Relaxed structures from a DFT study of Hf on Ge's site next to Si on Ge's site in GeO2 (P3121)

They can include metastable forms, forms that only their symmetry keeps from distorting, and reference structures, such as a clean host or a free molecule. Many lattices were held, and may come from another functional. Learned potentials proposed many of the starting structures, and made any amorphous part.

A supercell with the defect (22 Ge, 1 Hf, 48 O and 1 Si atoms), relaxed in r2SCAN:
72
Lattice="0 -8.6383 -5.6746 0 8.6383 -5.6746 9.9746 0 5.6746" pbc="T T T"
Ge 2.256 -0.026 -9.477
O 1.203 -1.343 -9.001
O 3.244 0.391 -8.09
O 0.721 -3.958 -8.024
Ge 1.34 -2.385 -7.589
Ge 3.857 1.945 -7.576
O 2.995 -2.619 -7.096
O 0.527 1.727 -7.045
O 5.506 1.705 -7.049
O 5.523 -1.81 -6.351
O 0.687 6.992 -6.354
O 0.526 -1.657 -6.22
O 3.027 2.62 -6.187
Ge 3.899 -1.959 -5.751
Ge 1.367 -6.294 -5.668
Ge 1.382 2.377 -5.661
Ge 6.307 2.415 -5.66
O 0.753 -4.738 -5.175
O 3.372 -0.371 -5.238
O 5.67 3.975 -5.206
O 0.74 3.901 -5.117
O 8.163 -0.175 -5.04
O 1.218 -7.343 -4.274
O 8.688 -3.097 -4.254
O 3.744 -2.984 -4.336
O 1.269 1.282 -4.303
O 3.626 5.633 -4.34
O 6.082 1.448 -4.208
Ge 2.353 -0.008 -3.859
Ge 4.751 -4.295 -3.778
Ge 4.671 4.339 -3.812
Ge 7.139 0.158 -3.681
O 1.359 -1.377 -3.434
O 3.71 -5.601 -3.264
O 6.172 -1.243 -3.263
O 3.669 3.023 -3.26
O 8.698 3.033 -3.242
O 5.658 4.817 -2.46
O 0.793 -3.917 -2.418
O 5.78 -3.887 -2.421
O 3.297 0.383 -2.433
O 8.126 0.477 -2.272
Ge 1.523 -2.377 -2.011
Si 6.288 6.234 -1.994
Ge 6.367 -2.328 -1.896
Ge 3.877 1.942 -1.894
Ge 8.809 -6.746 -1.825
Ge 8.844 2.004 -1.832
O 3.168 -2.63 -1.481
O 7.815 6.033 -1.539
O 8.025 -2.552 -1.4
O 5.528 1.719 -1.365
O 0.492 1.647 -1.34
O 7.968 -6.001 -0.48
O 5.557 -1.696 -0.472
O 3.017 2.573 -0.507
O 8.014 2.669 -0.443
Hf 8.835 6.783 -0.065
Ge 3.885 -1.941 -0.033
Ge 8.864 -1.921 0.003
Ge 6.364 2.358 0.042
O 3.254 -0.394 0.479
O 5.726 3.906 0.514
O 8.248 -0.394 0.583
O 8.723 -3.011 1.362
O 6.201 1.285 1.422
Ge 9.747 -4.319 1.888
Ge 7.207 -0.045 1.947
Ge 9.696 4.245 1.951
O 6.166 -1.353 2.435
O 8.698 2.891 2.42
O 8.175 0.326 3.377

A supercell with the defect (22 Ge, 1 Hf, 48 O and 1 Si atoms), relaxed in HSE06:
72
Lattice="0 -8.6383 -5.6746 0 8.6383 -5.6746 9.9746 0 5.6746" pbc="T T T"
Ge 2.263 -0.031 -9.475
O 1.224 -1.336 -8.98
O 3.245 0.412 -8.107
O 0.726 -3.942 -8.039
Ge 1.337 -2.384 -7.585
Ge 3.85 1.951 -7.578
O 2.975 -2.613 -7.075
O 0.502 1.73 -7.029
O 5.482 1.713 -7.035
O 5.502 -1.815 -6.363
O 0.666 6.974 -6.368
O 0.503 -1.675 -6.234
O 3.001 2.608 -6.208
Ge 1.358 -6.309 -5.67
Ge 3.893 -1.968 -5.749
Ge 1.375 2.363 -5.663
Ge 6.297 2.399 -5.657
O 0.75 -4.769 -5.161
O 3.372 -0.395 -5.223
O 5.672 3.947 -5.191
O 0.74 3.871 -5.1
O 8.161 -0.205 -5.032
O 3.762 -2.999 -4.35
O 3.642 5.614 -4.356
O 1.235 -7.363 -4.291
O 8.706 -3.115 -4.264
O 1.288 1.264 -4.321
O 6.096 1.423 -4.223
Ge 2.361 -0.012 -3.858
Ge 4.758 -4.298 -3.779
Ge 4.679 4.336 -3.814
Ge 7.145 0.147 -3.685
O 1.38 -1.371 -3.419
O 3.728 -5.593 -3.252
O 6.189 -1.239 -3.245
O 3.692 3.03 -3.249
O 8.716 3.043 -3.226
O 5.658 4.833 -2.477
O 0.799 -3.902 -2.44
O 5.773 -3.869 -2.434
O 3.298 0.403 -2.45
O 8.123 0.496 -2.292
Ge 1.518 -2.377 -2.011
Si 6.279 6.243 -1.998
Ge 6.36 -2.328 -1.893
Ge 3.87 1.947 -1.897
Ge 8.799 -6.745 -1.824
Ge 8.837 2.006 -1.834
O 3.146 -2.622 -1.468
O 7.8 6.04 -1.534
O 8.002 -2.551 -1.383
O 5.505 1.73 -1.351
O 0.465 1.647 -1.323
O 7.944 -6.027 -0.489
O 5.536 -1.711 -0.486
O 2.989 2.559 -0.529
O 7.992 2.657 -0.461
Hf 8.829 6.765 -0.064
Ge 3.879 -1.953 -0.033
Ge 8.856 -1.934 0.002
Ge 6.357 2.352 0.038
O 3.25 -0.423 0.494
O 5.729 3.885 0.531
O 8.244 -0.423 0.595
O 8.741 -3.029 1.345
O 6.219 1.274 1.4
Ge 9.755 -4.324 1.886
Ge 7.211 -0.045 1.94
Ge 9.706 4.239 1.954
O 6.174 -1.339 2.441
O 8.713 2.905 2.443
O 8.17 0.346 3.355

A supercell with the defect (22 Ge, 1 Hf, 48 O and 1 Si atoms), relaxed in PBEsol:
72
Lattice="0 -8.6383 -5.6746 0 8.6383 -5.6746 9.9746 0 5.6746" pbc="T T T"
Ge 2.259 -0.026 -9.477
O 1.196 -1.348 -9.012
O 3.247 0.38 -8.081
O 0.723 -3.969 -8.015
Ge 1.338 -2.386 -7.59
Ge 3.858 1.945 -7.577
O 3 -2.625 -7.104
O 0.536 1.719 -7.054
O 5.516 1.7 -7.061
O 5.524 -1.805 -6.338
O 0.696 7.002 -6.347
O 0.533 -1.65 -6.213
O 3.037 2.622 -6.177
Ge 1.366 -6.292 -5.665
Ge 3.892 -1.96 -5.747
Ge 1.384 2.374 -5.66
Ge 6.303 2.415 -5.66
O 0.758 -4.725 -5.181
O 3.374 -0.359 -5.244
O 5.666 3.985 -5.219
O 0.745 3.909 -5.126
O 8.167 -0.163 -5.044
O 1.211 -7.34 -4.264
O 8.694 -3.092 -4.258
O 3.731 -2.981 -4.324
O 1.26 1.285 -4.291
O 3.62 5.641 -4.328
O 6.069 1.454 -4.199
Ge 2.355 -0.006 -3.856
Ge 4.752 -4.295 -3.779
Ge 4.671 4.339 -3.812
Ge 7.14 0.164 -3.68
O 1.356 -1.382 -3.442
O 3.702 -5.605 -3.273
O 6.167 -1.244 -3.275
O 3.655 3.023 -3.269
O 8.694 3.033 -3.25
O 5.663 4.806 -2.454
O 0.796 -3.921 -2.404
O 5.785 -3.894 -2.416
O 3.299 0.377 -2.422
O 8.124 0.474 -2.262
Ge 1.53 -2.374 -2.007
Si 6.287 6.238 -1.993
Ge 6.367 -2.324 -1.899
Ge 3.875 1.947 -1.894
Ge 8.807 -6.741 -1.821
Ge 8.847 2.008 -1.831
O 3.183 -2.635 -1.487
O 7.823 6.038 -1.534
O 8.034 -2.554 -1.412
O 5.535 1.717 -1.377
O 0.497 1.644 -1.346
O 7.972 -5.99 -0.468
O 5.57 -1.688 -0.463
O 3.023 2.582 -0.497
O 8.022 2.68 -0.434
Hf 8.842 6.792 -0.063
Ge 3.89 -1.94 -0.03
Ge 8.863 -1.92 0.001
Ge 6.364 2.36 0.039
O 3.259 -0.383 0.47
O 5.726 3.918 0.502
O 8.252 -0.38 0.574
O 8.714 -3.004 1.373
O 6.194 1.293 1.428
Ge 9.751 -4.313 1.891
Ge 7.21 -0.04 1.945
Ge 9.7 4.243 1.949
O 6.159 -1.35 2.425
O 8.69 2.89 2.413
O 8.176 0.321 3.387

A supercell with the defect (22 Ge, 1 Hf, 48 O and 1 Si atoms), relaxed in RPBE:
72
Lattice="0 -8.6383 -5.6746 0 8.6383 -5.6746 9.9746 0 5.6746" pbc="T T T"
Ge 2.246 -0.016 -9.477
O 1.165 -1.346 -9.025
O 3.251 0.357 -8.065
O 0.731 -3.988 -8.007
Ge 1.348 -2.388 -7.592
Ge 3.866 1.939 -7.572
O 3.025 -2.634 -7.117
O 0.562 1.706 -7.069
O 5.54 1.687 -7.065
O 5.559 -1.787 -6.323
O 0.717 7.019 -6.324
O 0.559 -1.621 -6.204
O 3.059 2.651 -6.164
Ge 1.377 -6.265 -5.662
Ge 3.906 -1.944 -5.746
Ge 1.388 2.396 -5.661
Ge 6.319 2.436 -5.658
O 0.769 -4.682 -5.184
O 3.38 -0.332 -5.243
O 5.685 4.022 -5.218
O 8.177 -0.133 -5.057
O 0.748 3.951 -5.141
O 1.186 -7.319 -4.252
O 3.708 -2.975 -4.317
O 1.225 1.3 -4.283
O 3.6 5.66 -4.319
O 8.653 -3.081 -4.24
O 6.051 1.465 -4.193
Ge 2.332 0 -3.852
Ge 4.745 -4.297 -3.781
Ge 4.661 4.348 -3.807
Ge 7.132 0.162 -3.685
O 1.316 -1.382 -3.441
O 3.677 -5.613 -3.283
O 6.147 -1.259 -3.298
O 3.625 3.025 -3.277
O 8.663 3.025 -3.265
O 0.787 -3.942 -2.381
O 5.799 -3.926 -2.406
O 3.291 0.361 -2.406
O 5.664 4.785 -2.429
O 8.14 0.439 -2.258
Ge 1.531 -2.381 -1.999
Si 6.299 6.225 -1.987
Ge 6.38 -2.336 -1.904
Ge 3.878 1.947 -1.891
Ge 8.822 -6.745 -1.822
Ge 8.856 1.994 -1.837
O 3.2 -2.649 -1.492
O 7.843 6.007 -1.547
O 8.061 -2.569 -1.423
O 0.53 1.64 -1.359
O 5.553 1.698 -1.385
O 8.001 -5.953 -0.466
O 5.593 -1.66 -0.462
O 3.05 2.62 -0.48
O 8.044 2.694 -0.43
Hf 8.843 6.799 -0.063
Ge 3.9 -1.918 -0.031
Ge 8.874 -1.901 0.001
Ge 6.372 2.367 0.04
O 3.275 -0.342 0.466
O 5.739 3.945 0.489
O 8.267 -0.344 0.568
O 8.683 -2.989 1.381
O 6.168 1.298 1.441
Ge 9.733 -4.306 1.895
Ge 9.684 4.251 1.948
Ge 7.205 -0.04 1.95
O 6.146 -1.366 2.423
O 8.669 2.881 2.397
O 8.194 0.297 3.4
